DFT results

InGaZnO4 (amorphous, quench rate = 3 K/ps), 24 In atoms, defect-free, melt-quenched sample 2 / r²SCAN (remark: not checked against measurements; a learned potential made the glass) / initial-state In 1s XPS shift (std. dev. over atoms): 0.26 eV / min. In 1s ΔEB (initial state, vs. mean): -0.36 eV / initial-state EB,max − ⟨EB⟩ for the In 1s level of these atoms: 0.68 eV
amorphous In-Ga oxide (In:Ga = 1:2), 24 In atoms, defect-free, quenched sample 1 / r²SCAN (remark: not checked against measurements; a learned potential made the glass) / initial-state In 1s XPS shift (std. dev. over atoms): 0.27 eV / min. In 1s ΔEB (initial state, vs. mean): -0.57 eV / initial-state EB,max − ⟨EB⟩ for the In 1s level of these atoms: 0.52 eV
a-InGaZnO (In:Ga:Zn = 3:1:2), 36 In atoms, defect-free, melt-quenched sample 6 / r²SCAN (remark: not checked against measurements; a learned potential made the glass) / initial-state In 1s XPS shift (std. dev. over atoms): 0.24 eV / min. In 1s ΔEB (initial state, vs. mean): -0.49 eV / initial-state EB,max − ⟨EB⟩ for the In 1s level of these atoms: 0.47 eV
a-InGaZnO (In:Ga:Zn = 3:1:1), 42 In atoms, defect-free, melt-quenched sample 3 / r²SCAN (remark: not checked against measurements; a learned potential made the glass) / initial-state In 1s XPS shift (std. dev. over atoms): 0.25 eV / min. In 1s ΔEB (initial state, vs. mean): -0.52 eV / initial-state EB,max − ⟨EB⟩ for the In 1s level of these atoms: 0.51 eV
a-InGaZnO (In:Ga:Zn = 1:3:6), 7 In atoms, defect-free, melt-quenched sample 2 / r²SCAN (remark: not checked against measurements; a learned potential made the glass) / initial-state In 1s XPS shift (std. dev. over atoms): 0.19 eV / min. In 1s ΔEB (initial state, vs. mean): -0.34 eV / initial-state EB,max − ⟨EB⟩ for the In 1s level of these atoms: 0.28 eV
amorphous indium gallium oxide with an atomic In:Ga ratio of 3:1, 54 In atoms, defect-free, melt-quenched sample 4 / r²SCAN (remark: not checked against measurements; a learned potential made the glass) / initial-state In 1s XPS shift (std. dev. over atoms): 0.27 eV / min. In 1s ΔEB (initial state, vs. mean): -0.91 eV / initial-state EB,max − ⟨EB⟩ for the In 1s level of these atoms: 0.57 eV
a-InGaZnO (In:Ga:Zn = 2:1:1), 36 In atoms, defect-free, melt-quenched sample 2 / r²SCAN (remark: not checked against measurements; a learned potential made the glass) / initial-state In 1s XPS shift (std. dev. over atoms): 0.31 eV / min. In 1s ΔEB (initial state, vs. mean): -0.59 eV / initial-state EB,max − ⟨EB⟩ for the In 1s level of these atoms: 0.67 eV
amorphous indium zinc oxide with an atomic In:Zn ratio of 1:2, 24 In atoms, defect-free, melt-quenched sample 2 / r²SCAN (remark: not checked against measurements; a learned potential made the glass) / initial-state In 1s XPS shift (std. dev. over atoms): 0.24 eV / min. In 1s ΔEB (initial state, vs. mean): -0.59 eV / initial-state EB,max − ⟨EB⟩ for the In 1s level of these atoms: 0.55 eV
a-InGaZnO (In:Ga:Zn = 2:2:1), 28 In atoms, defect-free, melt-quenched sample 7 / r²SCAN (remark: not checked against measurements; a learned potential made the glass) / initial-state In 1s XPS shift (std. dev. over atoms): 0.28 eV / min. In 1s ΔEB (initial state, vs. mean): -0.67 eV / initial-state EB,max − ⟨EB⟩ for the In 1s level of these atoms: 0.69 eV
amorphous In-Zn oxide (In:Zn = 1:3), 18 In atoms, defect-free, quenched sample 2 / r²SCAN (remark: not checked against measurements; a learned potential made the glass) / initial-state In 1s XPS shift (std. dev. over atoms): 0.22 eV / min. In 1s ΔEB (initial state, vs. mean): -0.43 eV / initial-state EB,max − ⟨EB⟩ for the In 1s level of these atoms: 0.37 eV
amorphous indium zinc oxide with an atomic In:Zn ratio of 1:1, 36 In atoms, defect-free, melt-quenched sample 4 / r²SCAN (remark: not checked against measurements; a learned potential made the glass) / initial-state In 1s XPS shift (std. dev. over atoms): 0.30 eV / min. In 1s ΔEB (initial state, vs. mean): -0.84 eV / initial-state EB,max − ⟨EB⟩ for the In 1s level of these atoms: 0.66 eV
a-InGaZnO (In:Ga:Zn = 5:1:3), 40 In atoms, defect-free, melt-quenched sample 4 / r²SCAN (remark: not checked against measurements; a learned potential made the glass) / initial-state In 1s XPS shift (std. dev. over atoms): 0.23 eV / min. In 1s ΔEB (initial state, vs. mean): -0.47 eV / initial-state EB,max − ⟨EB⟩ for the In 1s level of these atoms: 0.41 eV